Formula & Space group & Functional & Result \\
\hline
calcium nickel phosphide Ca$_2$Ni$_7$P$_4$ & Pmn2$_1$, No. 31 & r2SCAN meta-GGA & unscreened intraband plasma energy 1.97 eV; minimum unscreened plasma energy over polarizations 1.34 eV; localised surface plasmon Q factor (−ε$_1$/ε$_2$) for 633 nm light 0.19; total solar absorptance of an opaque surface 45 %; VLT (10 nm film) 34 %; interband ε$_2$ averaged over 800–2500 nm 37 \\
Na3WN3 & Cc & r2SCAN meta-GGA & shortest W–N distance 1.81 angstrom; shortest Na–N distance 2.34 angstrom \\